Simulation summary

[r2SCAN] CaMgCu4 [F-43m]: G = 33.4 GPa, Young modulus = 88.6 GPa, Poisson ratio = 0.33, density ρ = 5.70 g/cm3, inverse volume compressibility = 86.0 GPa, universal anisotropy index A^U = 0.10
[r2SCAN+rVV10] C18H42N4O4 [P-1]: G = 7.4 GPa, Young modulus = 19.5 GPa, Poisson ratio = 0.32, density ρ = 1.24 g/cm3, inverse volume compressibility = 13.5 GPa, universal anisotropy index A^U = 6.7
[r2SCAN+rVV10] orthorhombic GeSe₂Sr [Pmc2₁, no. 26]: G = 27.5 GPa, Young modulus = 68.0 GPa, Poisson ratio = 0.24, density ρ = 5.12 g/cm3, inverse volume compressibility = 43.3 GPa, universal anisotropy index A^U = 0.48
[r2SCAN+U] trirutile F₆LiV₂: G = 38.5 GPa, Young modulus = 101 GPa, Poisson ratio = 0.31, density ρ = 3.66 g/cm3, inverse volume compressibility = 88.5 GPa, universal anisotropy index A^U = 1.4
[r2SCAN] monoclinic cesium fluorosulfonate [P2₁/c, no. 14]: G = 8.2 GPa, Young modulus = 21.4 GPa, Poisson ratio = 0.30, density ρ = 3.43 g/cm3, inverse volume compressibility = 17.0 GPa, universal anisotropy index A^U = 0.38
[r2SCAN] Y2MoO6 [I41/acd]: G = 44.4 GPa, Young modulus = 119 GPa, Poisson ratio = 0.34, density ρ = 5.30 g/cm3, inverse volume compressibility = 123 GPa, universal anisotropy index A^U = 1.1
[r2SCAN+rVV10] C18H14N2O4Zn [C2/c]: G = 4.0 GPa, Young modulus = 10.4 GPa, Poisson ratio = 0.28, density ρ = 1.59 g/cm3, inverse volume compressibility = 4.9 GPa, universal anisotropy index A^U = 3.7
[r2SCAN+rVV10] LaY2Se4 [Cmcm]: G = 32.1 GPa, Young modulus = 83.2 GPa, Poisson ratio = 0.30, density ρ = 5.59 g/cm3, inverse volume compressibility = 68.1 GPa, universal anisotropy index A^U = 0.44
[r2SCAN] tetragonal GeNi₉Sn₂ [P4/mmm, no. 123]: G = 88.6 GPa, Young modulus = 231 GPa, Poisson ratio = 0.30, density ρ = 9.63 g/cm3, inverse volume compressibility = 195 GPa, universal anisotropy index A^U = 0.38
[r2SCAN+U] Ti15TaO32 [P-4m2]: G = 62.8 GPa, Young modulus = 170 GPa, Poisson ratio = 0.35, density ρ = 4.22 g/cm3, inverse volume compressibility = 188 GPa, universal anisotropy index A^U = 0.61
[r2SCAN] tetragonal Au₂CuGe [P4/mmm, no. 123]: G = 22.2 GPa, Young modulus = 62.9 GPa, Poisson ratio = 0.42, density ρ = 13.6 g/cm3, inverse volume compressibility = 124 GPa, universal anisotropy index A^U = 2.2
[r2SCAN] monoclinic Cu₂In₂Sr [C2/m, no. 12]: G = 23.2 GPa, Young modulus = 60.5 GPa, Poisson ratio = 0.31, density ρ = 6.53 g/cm3, inverse volume compressibility = 50.6 GPa, universal anisotropy index A^U = 0.94
[r2SCAN] La6PN4 [Cmcm]: G = 46.1 GPa, Young modulus = 117 GPa, Poisson ratio = 0.27, density ρ = 6.56 g/cm3, inverse volume compressibility = 83.9 GPa, universal anisotropy index A^U = 0.13
[r2SCAN] monoclinic Ca₃Cu₃Zn [C2/m, no. 12]: G = 19.5 GPa, Young modulus = 51.3 GPa, Poisson ratio = 0.32, density ρ = 4.08 g/cm3, inverse volume compressibility = 46.3 GPa, universal anisotropy index A^U = 0.37
[r2SCAN] Ba3Pt2O9 [R-3c]: G = 36.6 GPa, Young modulus = 95.9 GPa, Poisson ratio = 0.31, density ρ = 7.76 g/cm3, inverse volume compressibility = 84.5 GPa, universal anisotropy index A^U = 0.46
[r2SCAN+rVV10] Bi2In4S9 [P21/m]: G = 21.9 GPa, Young modulus = 55.2 GPa, Poisson ratio = 0.26, density ρ = 5.50 g/cm3, inverse volume compressibility = 36.0 GPa, universal anisotropy index A^U = 0.59